With HSE06, we obtain for the (110) surface of tetragonal CdSn$_3$Te$_4$ (space group P4/mmm, no. 123) (15.5 Å slab) (remark: doubtful: it includes the strain energy of another functional's geometry) a surface energy γ of 0.16 J/m^2.
Calculations on the (100) surface of tetragonal LaZnRhGe$_2$ (space group I$\bar{4}$m2, no. 119) (8.3 Å slab) with r2SCAN yield a surface energy γ of 1.25 J/m^2.
Calculations on the (101) surface of tetragonal MnN (space group I4/m, no. 87) (8.3 Å slab) with PBEsol yield a surface energy γ of 1.49 J/m^2.
With r2SCAN+SOC, we obtain for the (100) surface of tetragonal V$_2$WSi$_2$ (space group P4/mbm, no. 127) (16.1 Å slab) (remark: doubtful: it includes the strain energy of another functional's geometry) a surface energy γ of 2.51 J/m^2.
Calculations on the (100) surface of Ca2Pt2In (space group C2/c) (19.3 Å film) with MACE-MPA-0 (machine-learned potential) yield a surface energy γ of 0.85 J/m^2.
With MEAM (force field), we obtain for the (110) surface of Pt3Cu (space group P4/mmm) (7.7 Å film) a surface energy γ of 2.11 J/m^2.
Calculations on the (010) surface of Cd2HgSeTe2 (space group Cmc21) (3.9 Å film) with PET-OMat-S (machine-learned potential) yield a surface energy γ of 0.13 J/m^2.
Calculations on the (100) surface of tetragonal Na$_2$InGaSe$_4$ (space group I$\bar{4}$, no. 82) (13.4 Å slab) with PBEsol yield a surface energy γ of 0.40 J/m^2.
Calculations on the (100) surface of In5PAs4 (space group Imm2) (8.6 Å film) with SevenNet-0 (machine-learned potential) yield a surface energy γ of 0.41 J/m^2.
With PBEsol, we obtain for the (10$\bar{1}$0) surface of hexagonal CaAs (space group P$\bar{6}$2m, no. 189) (18.0 Å slab) a surface energy γ of 0.93 J/m^2.
With PET-MAD-S 1.6 (machine-learned potential), we obtain for the (001) surface of monoclinic Sr$_4$IrPd (space group C2/c, no. 15) (9.6 Å slab) a surface energy γ of 0.49 J/m^2.
Calculations on the (110) surface of tetragonal Fr$_4$HfTe$_4$ (space group I$\bar{4}$2m, no. 121) (21.9 Å slab) with r2SCAN yield a surface energy γ of 0.18 J/m^2.
With PET-OMat-S (machine-learned potential), we obtain for the (10$\bar{1}$0) surface of hexagonal Sc$_3$Pt$_2$Sn$_3$ (space group P$\bar{6}$2m, no. 189) (12.8 Å slab) a surface energy γ of 1.26 J/m^2.
Calculations on the (100) surface of KH2NiPO5 (space group Pmn21) (11.0 Å film) with LDA (remark: doubtful: it includes the strain energy of another functional's geometry) yield a surface energy γ of 0.58 J/m^2.
With HISS, we obtain for the (010) surface of IrCo5Al6 (space group Cmmm) (6.1 Å film) (remark: doubtful: it includes the strain energy of another functional's geometry) a surface energy γ of 2.70 J/m^2.
With HISS+SOC, we obtain for the (110) surface of cubic MgRhPdZn (space group F$\bar{4}$3m, no. 216) (4.3 Å slab) (remark: doubtful: it includes the strain energy of another functional's geometry) a surface energy γ of 1.52 J/m^2.
Calculations on the (010) surface of La2S3 (space group C2/m) (12.6 Å film) with PBEsol yield a surface energy γ of 0.42 J/m^2.
Calculations on the (010) surface of monoclinic Ge$_4$S$_2$SeTe (space group P2$_1$/m, no. 11) (7.8 Å slab) with HSE06 (remark: doubtful: it includes the strain energy of another functional's geometry) yield a surface energy γ of 0.06 J/m^2.
With OFR2, we obtain for the (100) surface of monoclinic Ca$_3$Ag$_2$F$_8$ (space group P2/m, no. 10) (20.0 Å slab) (remark: doubtful: it includes the strain energy of another functional's geometry) a surface energy γ of 0.30 J/m^2.
Calculations on the (110) surface of cubic CuAlGe (space group F$\bar{4}$3m, no. 216) (4.1 Å slab) with LDA (remark: doubtful: it includes the strain energy of another functional's geometry) yield a surface energy γ of 1.17 J/m^2.
Calculations on the (110) surface of tetragonal WRu$_3$CoSi$_5$ (space group P4mm, no. 99) (6.2 Å slab) with SG4 (remark: doubtful: it includes the strain energy of another functional's geometry) yield a surface energy γ of 1.85 J/m^2.
Calculations on the (100) surface of ScSbTe (space group Pnma) (15.0 Å film) with r2SCAN yield a surface energy γ of 0.89 J/m^2.
Calculations on the (10$\bar{1}$0) surface of hexagonal La$_3$Pd$_2$CuAl$_3$ (space group P$\bar{6}$2m, no. 189) (6.3 Å slab) with MACE-MPA-0 (machine-learned potential) yield a surface energy γ of 0.95 J/m^2.
With r2SCAN+D3(BJ)-ATM, we obtain for the (100) surface of tetragonal CaMg$_2$Cu$_2$ (space group I4/mmm, no. 139) (4.2 Å slab) a surface energy γ of 1.00 J/m^2.
Calculations on the (100) surface of tetragonal Pt$_4$Au (space group I4/m, no. 87) (9.4 Å slab) with HSE06 (remark: doubtful: it includes the strain energy of another functional's geometry) yield a surface energy γ of 1.85 J/m^2.
With PBEsol, we obtain for the (010) surface of monoclinic Sc$_3$Zn$_4$Al$_2$ (space group C2/m, no. 12) (4.3 Å slab) (remark: doubtful: the cells may differ in a second way, such as a distortion that only some of them made, so their differences needn't come from the stated change) a surface energy γ of 1.49 J/m^2.
With PET-OMat-S (machine-learned potential), we obtain for the (110) surface of tetragonal RuPtNi$_3$Al$_5$ (space group P4mm, no. 99) (6.3 Å slab) a surface energy γ of 1.52 J/m^2.
With r2SCAN, we obtain for the (10-11) surface of Ag2Al3 (space group R-3m) (7.6 Å film) a surface energy γ of 0.98 J/m^2.
Calculations on the (11$\bar{2}$0) surface of hexagonal LiO (space group P$\bar{6}$m2, no. 187) (6.2 Å slab) with HSE06 yield a surface energy γ of 0.89 J/m^2.
Calculations on the (110) surface of orthorhombic BaCaCdAs$_2$ (space group Cmc2$_1$, no. 36) (8.6 Å slab) with PET-OMat-S (machine-learned potential) yield a surface energy γ of 0.70 J/m^2.
With MACE-MPA-0 (machine-learned potential), we obtain for the (100) surface of Fe5Rh (space group C2/m) (8.6 Å film) a surface energy γ of 2.42 J/m^2.
With vdW-DF3-opt2, we obtain for the (11$\bar{2}$0) surface of rhombohedral Hf$_2$PSe (space group R3m, no. 160) (5.4 Å slab) (remark: doubtful: it includes the strain energy of another functional's geometry) a surface energy γ of 1.44 J/m^2.